Calculated properties

Task: estimate the PBEsol (partly with r2SCAN force constants) + T-matrix and Boltzmann transport result for Ru on Al's site in zinc-blende AlP (space group F-43m) (charge +1, no free-carrier scattering) (remark: the same calculation in r2SCAN missed its lab check on dopants that give free carriers; the defect's scattering is probably a little low).
Answer: phonon thermal conductivity at 300 K and a defect density of 1 × 10¹⁷ cm⁻³ 82.5 W m⁻¹ K⁻¹, lattice thermal conductivity κ_L (300 K, 1e18 defects/cm³) 80.9 W m⁻¹ K⁻¹, lattice heat conductivity for 1 × 10¹⁹ defects per cubic centimeter at 300 K 70.4 W m⁻¹ K⁻¹, phononic thermal conductivity at 300 K with 1 × 10²⁰ defects per cubic centimeter 41.6 W m⁻¹ K⁻¹ and lattice part of the thermal conductivity at 300 K with 1 × 10²¹ defects per cm³ 15.4 W m⁻¹ K⁻¹

Q: What does r2SCAN + T-matrix and Boltzmann transport give for a copper atom occupying a hafnium lattice site in monoclinic HfO2 (space group No. 14) (charge -2, 1 unpaired electron, off-site Cu, no free-carrier scattering, 1×10²⁰ cm⁻³, direction-averaged) (remark: this method missed its lab check on dopants that give free carriers; the defect's scattering is probably a little low; leaves out scattering by the defect's spin or reorientation; the host's anharmonic force constants fit less well than usual)?
A: The lattice thermal conductivity at 300 K with a boundary scattering length of 20 nm is 4.58 W m⁻¹ K⁻¹, the lattice thermal conductivity at 300 K with a boundary scattering length of 100 nm is 6.70 W m⁻¹ K⁻¹ and the lattice thermal conductivity at 300 K with a boundary scattering length of 1000 nm is 9.13 W m⁻¹ K⁻¹.

Q: What does r2SCAN + T-matrix and Boltzmann transport give for the nickel interstitial in AlN (defect charge +1, spin moment 1 μ_B, scattering by free carriers excluded, direction-averaged) (remark: this method missed its lab check on dopants that give free carriers; the defect's scattering is probably a little low; leaves out scattering by the defect's spin or reorientation)?
A: The phonon thermal conductivity at 300 K and a defect density of 1 × 10¹⁷ cm⁻³ is 342 W m⁻¹ K⁻¹, the lattice thermal conductivity κ_L (300 K, 1e18 defects/cm³) is 326 W m⁻¹ K⁻¹, the lattice heat conductivity for 1 × 10¹⁹ defects per cubic centimeter at 300 K is 250 W m⁻¹ K⁻¹, the phononic thermal conductivity at 300 K with 1 × 10²⁰ defects per cubic centimeter is 115 W m⁻¹ K⁻¹ and the lattice part of the thermal conductivity at 300 K with 1 × 10²¹ defects per cm³ is 32.4 W m⁻¹ K⁻¹.

Task: estimate the HSE06 (partly with r2SCAN force constants) + T-matrix and Boltzmann transport result for a vanadium atom occupying a carbon lattice site in 3C-SiC (defect charge +1, 2S = 2, off-center V (vacancy-interstitial-like geometry), n_def = 1×10²⁰ cm⁻³, phonon-carrier scattering not included) (remark: the same calculation in r2SCAN missed its lab check on dopants that give free carriers; the defect's scattering is probably a little low; leaves out scattering by the defect's spin or reorientation; may not be converged in the phonon mesh).
Answer: lattice thermal conductivity at 300 K with a boundary scattering length of 20 nm 25.8 W m⁻¹ K⁻¹, lattice thermal conductivity at 300 K with a boundary scattering length of 100 nm 47.6 W m⁻¹ K⁻¹ and lattice thermal conductivity at 300 K with a boundary scattering length of 1000 nm 68.5 W m⁻¹ K⁻¹

Q: What does PBEsol (partly with r2SCAN force constants) + T-matrix and Boltzmann transport give for the phosphorus interstitial in monoclinic Ga2O3 (direction-averaged, defect charge +5, carrier-phonon scattering not included) (remark: the same calculation in r2SCAN missed its lab check on dopants that give free carriers; the defect's scattering is probably a little low; rough, as a distortion around the defect is nearly unstable)?
A: The phonon thermal conductivity at 300 K and a defect density of 1 × 10¹⁷ cm⁻³ is 16.9 W m⁻¹ K⁻¹, the lattice thermal conductivity κ_L (300 K, 1e18 defects/cm³) is 16.5 W m⁻¹ K⁻¹, the lattice heat conductivity for 1 × 10¹⁹ defects per cubic centimeter at 300 K is 14.2 W m⁻¹ K⁻¹, the phononic thermal conductivity at 300 K with 1 × 10²⁰ defects per cubic centimeter is 7.94 W m⁻¹ K⁻¹ and the lattice part of the thermal conductivity at 300 K with 1 × 10²¹ defects per cm³ is 3.07 W m⁻¹ K⁻¹.

Q: What does r2SCAN + T-matrix and Boltzmann transport give for the hydrogen interstitial in ZnSe ([defect] = 1×10²⁰ cm⁻³, q = +1, ignoring scattering from mobile carriers) (remark: this method missed its lab check on dopants that give free carriers; the defect's scattering is probably a little low; rough, as an atom is too loosely held to be harmonic)?
A: The lattice thermal conductivity at 300 K with a boundary scattering length of 20 nm is 3.33 W m⁻¹ K⁻¹, the lattice thermal conductivity at 300 K with a boundary scattering length of 100 nm is 5.68 W m⁻¹ K⁻¹ and the lattice thermal conductivity at 300 K with a boundary scattering length of 1000 nm is 8.38 W m⁻¹ K⁻¹.

Task: estimate the r2SCAN + T-matrix and Boltzmann transport result for Bi on In's site in bixbyite In2O3 (space group Ia-3) (C2-symmetric In site, charge +2, no free-carrier scattering, 1e20 defects/cm³) (remark: this method missed its lab check on dopants that give free carriers).
Answer: κ_lat at 300 K with the defects modeled as pure mass disorder 12.3 W m⁻¹ K⁻¹

Task: estimate the PBEsol (partly with r2SCAN force constants) + T-matrix and Boltzmann transport result for an iron atom occupying a zirconium lattice site in monoclinic ZrO2 (orientation-averaged, defect charge -1, spin moment 5 μ_B, concentration 1·10²⁰ cm⁻³, neglecting scattering by free electrons and holes) (remark: the same calculation in r2SCAN missed its lab check on dopants that give free carriers; the defect's scattering is probably a little low; leaves out scattering by the defect's spin or reorientation; the host's anharmonic force constants fit less well than usual).
Answer: κ_lat at 300 K with the defect modeled as a pure force-constant perturbation 8.86 W m⁻¹ K⁻¹

Task: estimate the HSE06 (partly with r2SCAN force constants) + T-matrix and Boltzmann transport result for a palladium atom occupying a magnesium lattice site in MgO (charge q = 0, 2S = 2) (remark: the same calculation in r2SCAN missed its lab check; leaves out scattering by the defect's spin or reorientation).
Answer: phonon thermal conductivity at 300 K and a defect density of 1 × 10¹⁷ cm⁻³ 54.8 W m⁻¹ K⁻¹, lattice thermal conductivity κ_L (300 K, 1e18 defects/cm³) 54.6 W m⁻¹ K⁻¹, lattice heat conductivity for 1 × 10¹⁹ defects per cubic centimeter at 300 K 52.4 W m⁻¹ K⁻¹, phononic thermal conductivity at 300 K with 1 × 10²⁰ defects per cubic centimeter 42.0 W m⁻¹ K⁻¹ and lattice part of the thermal conductivity at 300 K with 1 × 10²¹ defects per cm³ 20.5 W m⁻¹ K⁻¹

Q: What does r2SCAN + T-matrix and Boltzmann transport give for Mo on B's site in cubic BAs (space group F-43m) (neutral, 1 unpaired electron, 1e20 defects/cm³) (remark: this method missed its lab check; leaves out scattering by the defect's spin or reorientation; rough, as its electronic state depends on the k-points)?
A: The lattice thermal conductivity at 300 K with a boundary scattering length of 20 nm is 17.2 W m⁻¹ K⁻¹, the lattice thermal conductivity at 300 K with a boundary scattering length of 100 nm is 41.1 W m⁻¹ K⁻¹ and the lattice thermal conductivity at 300 K with a boundary scattering length of 1000 nm is 70.9 W m⁻¹ K⁻¹.

Task: estimate the HSE06 (partly with r2SCAN force constants) + T-matrix and Boltzmann transport result for the platinum interstitial in InP (charge state q = 0) (remark: the same calculation in r2SCAN missed its lab check; from a small supercell, whose images affect the defect strongly; rough, as an atom is too loosely held to be harmonic).
Answer: phonon thermal conductivity at 300 K and a defect density of 1 × 10¹⁷ cm⁻³ 69.8 W m⁻¹ K⁻¹, lattice thermal conductivity κ_L (300 K, 1e18 defects/cm³) 59.3 W m⁻¹ K⁻¹, lattice heat conductivity for 1 × 10¹⁹ defects per cubic centimeter at 300 K 35.1 W m⁻¹ K⁻¹ and phononic thermal conductivity at 300 K with 1 × 10²⁰ defects per cubic centimeter 13.1 W m⁻¹ K⁻¹

Q: What does r2SCAN + T-matrix and Boltzmann transport give for a vanadium atom occupying a zinc lattice site in rhombohedral GaInZnO4 (space group No. 160) (modeled as ordered, 1 x 10^20 defects per cm^3 of charge +1 and 2 unpaired spins, ignoring phonon scattering by free carriers, mean over all directions) (remark: this method missed its lab check on dopants that give free carriers; the defect's scattering is probably a little low; leaves out scattering by the defect's spin or reorientation; the real, disordered material conducts heat much less well)?
A: The lattice thermal conductivity at 300 K with a boundary scattering length of 20 nm is 5.41 W m⁻¹ K⁻¹, the lattice thermal conductivity at 300 K with a boundary scattering length of 100 nm is 9.65 W m⁻¹ K⁻¹ and the lattice thermal conductivity at 300 K with a boundary scattering length of 1000 nm is 16.3 W m⁻¹ K⁻¹.

Task: estimate the HSE06 (partly with r2SCAN force constants) + T-matrix and Boltzmann transport result for a hydrogen atom occupying an oxygen lattice site in sapphire (Al2O3) (1×10²⁰ defects per cm³, -2 charge state, spin 1/2, H relaxed to an interstitial-like position next to its vacated site, excluding scattering by free carriers) (remark: the same calculation in r2SCAN missed its lab check on dopants that give free carriers; the defect's scattering is probably a little low; leaves out scattering by the defect's spin or reorientation).
Answer: lattice thermal conductivity perpendicular to the c axis at 300 K 24.5 W m⁻¹ K⁻¹ and κ_ph(300 K) along c 24.6 W m⁻¹ K⁻¹

Task: estimate the HSE06 (partly with r2SCAN force constants) + T-matrix and Boltzmann transport result for Se on N's site in beta-Si3N4 (space group P63/m) (2c (on the threefold axis) N site, charge -1, no free-carrier scattering, 1e20 defects/cm³, averaged over directions) (remark: the same calculation in r2SCAN missed its lab check on dopants that give free carriers; the defect's scattering is probably a little low; may not be converged in the phonon mesh; this method makes the pure crystal's conductivity far too high).
Answer: lattice thermal conductivity at 300 K with a boundary scattering length of 20 nm 16.2 W m⁻¹ K⁻¹, lattice thermal conductivity at 300 K with a boundary scattering length of 100 nm 28.6 W m⁻¹ K⁻¹ and lattice thermal conductivity at 300 K with a boundary scattering length of 1000 nm 45.8 W m⁻¹ K⁻¹

Q: What does PBEsol (partly with r2SCAN force constants) + T-matrix and Boltzmann transport give for an arsenic atom occupying an oxygen lattice site in wurtzite BeO (space group No. 186) (charge state 0, 1 unpaired electron, defect density 1e20 cm⁻³, isotropic average) (remark: the same calculation in r2SCAN missed its lab check; leaves out scattering by the defect's spin or reorientation; from a small supercell, whose images affect the defect strongly; rough, as an atom is too loosely held to be harmonic)?
A: The κ_lat at 300 K with the defects modeled as pure mass disorder is 188 W m⁻¹ K⁻¹ and the κ_lat at 300 K with the defect modeled as a pure force-constant perturbation is 123 W m⁻¹ K⁻¹.

Q: What does PBEsol (partly with r2SCAN force constants) + T-matrix and Boltzmann transport give for an iron atom occupying an aluminum lattice site in AlSb (charge q = 0, 2S = 5) (remark: the same calculation in r2SCAN missed its lab check; leaves out scattering by the defect's spin or reorientation)?
A: The phonon thermal conductivity at 300 K and a defect density of 1 × 10¹⁷ cm⁻³ is 40.7 W m⁻¹ K⁻¹, the lattice thermal conductivity κ_L (300 K, 1e18 defects/cm³) is 40.5 W m⁻¹ K⁻¹, the lattice heat conductivity for 1 × 10¹⁹ defects per cubic centimeter at 300 K is 38.3 W m⁻¹ K⁻¹, the phononic thermal conductivity at 300 K with 1 × 10²⁰ defects per cubic centimeter is 27.1 W m⁻¹ K⁻¹ and the lattice part of the thermal conductivity at 300 K with 1 × 10²¹ defects per cm³ is 11.4 W m⁻¹ K⁻¹.

Task: estimate the HSE06 (partly with r2SCAN force constants) + T-matrix and Boltzmann transport result for a carbon atom occupying an oxygen lattice site in ZnO (charge state +4, off-site C (interstitial–vacancy-like), free-carrier scattering neglected, defect concentration 1×10²⁰ cm⁻³, directionally averaged) (remark: the same calculation in r2SCAN missed its lab check on dopants that give free carriers; from a small supercell, whose images affect the defect strongly; rough, as an atom is too loosely held to be harmonic; the force constants are rough).
Answer: κ_lat at 300 K with the defects modeled as pure mass disorder 54.1 W m⁻¹ K⁻¹

Q: What does r2SCAN + T-matrix and Boltzmann transport give for substitutional iodine in Ge ([defect] = 1×10²⁰ cm⁻³, q = +1, ignoring scattering from mobile carriers) (remark: this method missed its lab check on dopants that give free carriers; rough, as its electronic state depends on the k-points; sensitive to a small gap between the defect's levels)?
A: The lattice thermal conductivity at 300 K with a boundary scattering length of 20 nm is 6.00 W m⁻¹ K⁻¹, the lattice thermal conductivity at 300 K with a boundary scattering length of 100 nm is 10.1 W m⁻¹ K⁻¹ and the lattice thermal conductivity at 300 K with a boundary scattering length of 1000 nm is 14.7 W m⁻¹ K⁻¹.

Q: What does PBEsol (partly with r2SCAN force constants) + T-matrix and Boltzmann transport give for W on Ga's site in wurtzite GaN (space group P63mc) (charge +1, 2 unpaired electrons, no free-carrier scattering, averaged over directions) (remark: the same calculation in r2SCAN missed its lab check on dopants that give free carriers; the defect's scattering is probably a little low; leaves out scattering by the defect's spin or reorientation; from a small supercell, whose images affect the defect strongly)?
A: The phonon thermal conductivity at 300 K and a defect density of 1 × 10¹⁷ cm⁻³ is 223 W m⁻¹ K⁻¹, the lattice thermal conductivity κ_L (300 K, 1e18 defects/cm³) is 215 W m⁻¹ K⁻¹, the lattice heat conductivity for 1 × 10¹⁹ defects per cubic centimeter at 300 K is 174 W m⁻¹ K⁻¹, the phononic thermal conductivity at 300 K with 1 × 10²⁰ defects per cubic centimeter is 87.5 W m⁻¹ K⁻¹ and the lattice part of the thermal conductivity at 300 K with 1 × 10²¹ defects per cm³ is 28.0 W m⁻¹ K⁻¹.

Q: What does PBEsol (partly with r2SCAN force constants) + T-matrix and Boltzmann transport give for a tungsten atom occupying a germanium lattice site in rutile GeO2 (1×10²⁰ defects per cm³ in the +1 charge state, 1 unpaired spin each, without phonon-carrier scattering, isotropic average) (remark: the same calculation in r2SCAN missed its lab check on dopants that give free carriers; the defect's scattering is probably a little low; leaves out scattering by the defect's spin or reorientation)?
A: The κ_lat at 300 K with the defect modeled as a pure force-constant perturbation is 42.0 W m⁻¹ K⁻¹.

Task: estimate the HSE06 (partly with r2SCAN force constants) + T-matrix and Boltzmann transport result for a cadmium atom occupying an indium lattice site in InAs ([defect] = 1×10²⁰ cm⁻³, q = -1, ignoring scattering from mobile carriers) (remark: the same calculation in r2SCAN missed its lab check on dopants that give free carriers; the defect's scattering is probably a little low).
Answer: lattice thermal conductivity at 300 K with a boundary scattering length of 20 nm 3.17 W m⁻¹ K⁻¹, lattice thermal conductivity at 300 K with a boundary scattering length of 100 nm 6.97 W m⁻¹ K⁻¹ and lattice thermal conductivity at 300 K with a boundary scattering length of 1000 nm 14.6 W m⁻¹ K⁻¹

Q: What does PBEsol (partly with r2SCAN force constants) + T-matrix and Boltzmann transport give for the gold interstitial in GaAs (q = +1, no scattering by free electrons or holes) (remark: the same calculation in r2SCAN missed its lab check on dopants that give free carriers; the defect's scattering is probably a little low; rough, as an atom is too loosely held to be harmonic)?
A: The phonon thermal conductivity at 300 K and a defect density of 1 × 10¹⁷ cm⁻³ is 35.8 W m⁻¹ K⁻¹, the lattice thermal conductivity κ_L (300 K, 1e18 defects/cm³) is 34.3 W m⁻¹ K⁻¹, the lattice heat conductivity for 1 × 10¹⁹ defects per cubic centimeter at 300 K is 27.5 W m⁻¹ K⁻¹, the phononic thermal conductivity at 300 K with 1 × 10²⁰ defects per cubic centimeter is 14.4 W m⁻¹ K⁻¹ and the lattice part of the thermal conductivity at 300 K with 1 × 10²¹ defects per cm³ is 5.28 W m⁻¹ K⁻¹.

Task: estimate the r2SCAN + T-matrix and Boltzmann transport result for the aluminum interstitial in Si (q = +2, 1 unpaired spin, defect density 1e20 cm⁻³, without phonon-carrier scattering) (remark: this method missed its lab check on dopants that give free carriers; leaves out scattering by the defect's spin or reorientation).
Answer: phonon thermal conductivity at 300 K including only the defect's force-constant perturbation and not its mass 128 W m⁻¹ K⁻¹

Q: What does PBEsol (partly with r2SCAN force constants) + T-matrix and Boltzmann transport give for a cobalt atom occupying a gallium lattice site in GaSb (1 × 10^20 defects per cm^3, each with charge -1 and 3 unpaired electrons, no phonon scattering by free carriers) (remark: the same calculation in r2SCAN missed its lab check on dopants that give free carriers; leaves out scattering by the defect's spin or reorientation; the host's gap nearly or wholly closes in this functional)?
A: The κ_lat at 300 K with the defects modeled as pure mass disorder is 29.7 W m⁻¹ K⁻¹.

Q: What does HSE06 (partly with r2SCAN force constants) + T-matrix and Boltzmann transport give for a sodium atom occupying a silicon lattice site in zinc blende Ge0.5Si0.5 (ordered structure, neutral charge state with 1 unpaired electron, defect concentration 1×10²⁰ cm⁻³) (remark: the same calculation in r2SCAN missed its lab check; leaves out scattering by the defect's spin or reorientation; may not be converged in the phonon mesh; the change in the bonds probably reaches beyond the atoms calculated; rough, as its spin state depends on the k-points; the real, disordered material conducts heat much less well; rough, as an atom is too loosely held to be harmonic)?
A: The lattice thermal conductivity at 300 K with a boundary scattering length of 20 nm is 7.22 W m⁻¹ K⁻¹, the lattice thermal conductivity at 300 K with a boundary scattering length of 100 nm is 13.3 W m⁻¹ K⁻¹ and the lattice thermal conductivity at 300 K with a boundary scattering length of 1000 nm is 21.0 W m⁻¹ K⁻¹.

Task: estimate the r2SCAN + T-matrix and Boltzmann transport result for the carbon interstitial in cubic BN (space group No. 216) (net charge: -1, unpaired electrons: 1, free-carrier scattering omitted) (remark: this method missed its lab check on dopants that give free carriers; the defect's scattering is probably a little low; leaves out scattering by the defect's spin or reorientation).
Answer: phonon thermal conductivity at 300 K and a defect density of 1 × 10¹⁷ cm⁻³ 813 W m⁻¹ K⁻¹, lattice thermal conductivity κ_L (300 K, 1e18 defects/cm³) 796 W m⁻¹ K⁻¹, lattice heat conductivity for 1 × 10¹⁹ defects per cubic centimeter at 300 K 681 W m⁻¹ K⁻¹, phononic thermal conductivity at 300 K with 1 × 10²⁰ defects per cubic centimeter 386 W m⁻¹ K⁻¹ and lattice part of the thermal conductivity at 300 K with 1 × 10²¹ defects per cm³ 155 W m⁻¹ K⁻¹